Simulation summary

r2SCAN predicts that ReSi₂O₃(PO₄)₃ (P1̄) has an electron effective mass at 14° from the a axis of 13 m0 and a me* at 9° from c of 50 m0. HSE06 gives TlYZnS₃ (Cmcm) a calculated electronic band gap of 3.16 eV. r2SCAN gives La₂FeCuN (P4/mmm) a bare intraband plasma frequency ħω_p of 3.16 eV, a lowest plasmon energy of 11.46 eV, a solar absorptance of an opaque sample of 47 %, a T_lum (film thickness 10 nm) of 31 %, a width of the energy range where the principal components of Re ε differ in sign of 0.00 eV and an average imaginary part of the interband relative permittivity (800–2500 nm) of 30. r2SCAN+rVV10 predicts that Cs₂SrGeBr₆ (Fm3̄m) has a formation energy per atom of -1.72 eV atom⁻¹.